Calculated properties

crystal, symmetry, method, remark, "energy of mixing ΔE_mix (reference states: EuHCl and BaHCl, both in space group P4/nmm) [meV per atom]"
BaEu3H4Cl4, I4mm, LDA+U, doubtful: it includes the strain energy of another functional's geometry, 16.21